Computed values

1. zinc-blende GaSb (space group F-43m), +2.4% biaxial strain in the (110) plane: MACE-MPA-0+D3(BJ) (machine-learned potential) frequency of the lowest Γ-point optical mode (negative values denote imaginary frequencies) 197.8 cm-1
2. Pb₃Zr₂Te₇ (space group I4/mmm): GGA-PBEsol DOS near EF (about ±0.4 eV) 0.405 states/eV per atom
3. In₂GaAl₃P₆ (space group Cm): HSE06@PBE theoretical band gap 2.12 eV
4. NbCoCu (space group Imma), +1.2% uniaxial strain along [001]: r²SCAN DOS near EF (about ±0.2 eV) 0.926 states/eV per atom, spin polarisation near the Fermi level 2.78 %, maximum local spin moment 1.693 Bohr magnetons, energy difference ΔE with respect to the unstrained lattice 0.852 meV/atom, uniaxial stress σ (positive in tension) 1.843 GPa
5. NaCl-type MoN: r²SCAN DOS near EF (about ±0.2 eV) 0.799 states/eV per atom, ⟨vF⟩ 6.315 10⁵ m/s
6. hcp Ta (space group P63/mmc): optB88-vdW DOS near EF (about ±0.2 eV) 1.290 states/eV per atom, ⟨vF⟩ 4.966 10⁵ m/s
7. CdTe: PBEsol+D3(BJ) bulk modulus 47 GPa; vs experiment: bulk modulus 42.1 GPa
8. La₂FeNiGa₄ (space group Amm2), +3.6% (001) biaxial strain, out-of-plane dimension fixed: vdW-DF-C09 DOS near EF (about ±0.2 eV) 0.783 states/eV per atom, spin polarisation near the Fermi level -6.51 %, maximum local spin moment 2.129 Bohr magnetons
9. Mg₂SbBr (space group R3m): PBE0 theoretical smallest direct gap 0.969 eV
10. Hf₂SiGeO₈ (space group Imm2): GGA-PBEsol average volume per atom 10.6 Å³/atom
11. cubic CsPbF3 (space group Pm-3m), -0.75% biaxial strain in the (001) plane: PET-OMAD-S (machine-learned potential) energy difference ΔE with respect to the unstrained lattice 0.820 meV/atom, average in-plane stress (tensile positive) -0.797 GPa
12. Li₂CdPb (space group Fm3̄m), in the Li₂CdSb lattice: PET-MAD-S 1.6 (machine-learned potential) (remark: without LO-TO splitting) ω_max(Γ) 292 cm-1